PBEsol run on CuYOSe [P4/nmm], at 5 GPa finished: lowest optical phonon at the zone centre (negative if imaginary) = 77.61 cm⁻¹, mean electronic relative permittivity = 8.187, long-wavelength refractive index (mean over directions) = 2.861, birefringence (extraordinary less ordinary index) = -0.225
PBEsol run on Nb4Ru2Mo3 [P-3m1] finished: lowest optical phonon at the zone centre (negative if imaginary) = 126.0 cm⁻¹, resistivity from phonons at 300 K (in the basal plane) = 31.53 μΩ cm, resistivity from phonons at 300 K (along c) = 21.29 μΩ cm, electron-phonon coupling constant λ = 0.596, electrons' mean free path at 300 K = 4.887 nm